{"compound": "orthorhombic holmium aluminate", "method": "a thermal average over PBEsol's bands (fitted to HSE06's)", "n-type conductivity effective mass from HSE06 bands [mₑ]": 1.737}
{"compound": "Be1 Te2 Zn1", "space_group": "I-42d, tetragonal", "system": "carriers: electrons", "method": "a thermal average over PBEsol's bands (fitted to HSE06's, with spin-orbit coupling)", "n-type conductivity effective mass from HSE06 bands [mₑ]": 0.390}
{"compound": "NaTbSe2", "space_group": "R-3m", "method": "a thermal average over PBEsol's bands (fitted to HSE06's)", "n-type conductivity effective mass from HSE06 bands [mₑ]": 0.486}
{"compound": "Ag1 Al3 As2 Te2", "space_group": "P-4m2, tetragonal", "method": "a thermal average over PBEsol's bands (fitted to HSE06's, with spin-orbit coupling)", "n-type conductivity effective mass from HSE06 bands [mₑ]": 0.435}
{"compound": "O3 Sr1 Zn2", "space_group": "Immm, orthorhombic", "method": "a thermal average over PBEsol's bands (fitted to HSE06's)", "n-type conductivity effective mass from HSE06 bands [mₑ]": 0.318, "HSE06 hole conductivity mass m*_cond [mₑ]": 1.127}
{"compound": "Ga2 Mg1 N4 Si1", "space_group": "I-42m, tetragonal", "method": "a thermal average over PBEsol's bands (fitted to HSE06's)", "n-type conductivity effective mass from HSE06 bands [mₑ]": 0.300}
{"compound": "Al5 As3 Se3", "space_group": "Pmm2, orthorhombic", "method": "a thermal average over PBEsol's bands (fitted to HSE06's)", "n-type conductivity effective mass from HSE06 bands [mₑ]": 0.391}
{"compound": "Ag1 Al1 Mg2 Te4", "space_group": "I-42m, tetragonal", "method": "a thermal average over PBEsol's bands (fitted to HSE06's)", "n-type conductivity effective mass from HSE06 bands [mₑ]": 0.180}
{"compound": "chalcopyrite silver aluminum sulfide", "method": "a thermal average over PBEsol's bands (fitted to HSE06's)", "n-type conductivity effective mass from HSE06 bands [mₑ]": 0.252}
{"compound": "Br4 Cl3 Nb3 S1", "space_group": "P3m1, trigonal", "system": "carriers: electrons", "method": "a thermal average over PBEsol's bands (fitted to HSE06's, with spin-orbit coupling)", "n-type conductivity effective mass from HSE06 bands [mₑ]": 3.544}
{"compound": "barium zincate", "space_group": "P3121, trigonal", "method": "a thermal average over PBEsol's bands (fitted to HSE06's)", "n-type conductivity effective mass from HSE06 bands [mₑ]": 0.405}
{"compound": "ordered Sr0.75Ca0.25O", "space_group": "Pm-3m, cubic", "method": "a thermal average over PBEsol's bands (fitted to HSE06's)", "n-type conductivity effective mass from HSE06 bands [mₑ]": 0.560}
{"compound": "As2 Ca1 Zn2", "space_group": "P-3m1, trigonal", "method": "a thermal average over PBEsol's bands (fitted to HSE06's)", "n-type conductivity effective mass from HSE06 bands [mₑ]": 0.247}
{"compound": "K3 O3 Sm1", "space_group": "Imma, orthorhombic", "method": "a thermal average over PBEsol's bands (fitted to HSE06's)", "n-type conductivity effective mass from HSE06 bands [mₑ]": 0.581}
{"compound": "gallium(III) sulfide", "space_group": "Imm2, orthorhombic", "method": "a thermal average over PBEsol's bands (fitted to HSE06's)", "n-type conductivity effective mass from HSE06 bands [mₑ]": 0.276}
{"compound": "Cd1 Li1 Se3 Tl1", "space_group": "Cm, monoclinic", "method": "a thermal average over PBEsol's bands (fitted to HSE06's, with spin-orbit coupling)", "n-type conductivity effective mass from HSE06 bands [mₑ]": 0.173}
{"compound": "As3 Be2 P1 Sn2", "space_group": "C2, monoclinic", "method": "a thermal average over PBEsol's bands (fitted to HSE06's, with spin-orbit coupling)", "n-type conductivity effective mass from HSE06 bands [mₑ]": 0.343, "HSE06 hole conductivity mass m*_cond [mₑ]": 0.317}
{"compound": "GaGeO3", "space_group": "P-31m", "method": "a thermal average over PBEsol's bands (fitted to HSE06's)", "n-type conductivity effective mass from HSE06 bands [mₑ]": 0.304}
{"compound": "Ag1 Al2 Cu1 Te4", "space_group": "I-4, tetragonal", "method": "a thermal average over PBEsol's bands (fitted to HSE06's, with spin-orbit coupling)", "n-type conductivity effective mass from HSE06 bands [mₑ]": 0.158}
{"compound": "Al1 Cu1 Te4 Zn2", "space_group": "I-42m, tetragonal", "method": "a thermal average over PBEsol's bands (fitted to HSE06's)", "n-type conductivity effective mass from HSE06 bands [mₑ]": 0.144}
{"compound": "MgCdZn2S4", "space_group": "I-42m", "method": "a thermal average over PBEsol's bands (fitted to HSE06's)", "n-type conductivity effective mass from HSE06 bands [mₑ]": 0.227}
{"compound": "In1 Li1 Mg2 Te4", "space_group": "I-42m, tetragonal", "method": "a thermal average over PBEsol's bands (fitted to HSE06's, with spin-orbit coupling)", "n-type conductivity effective mass from HSE06 bands [mₑ]": 0.402}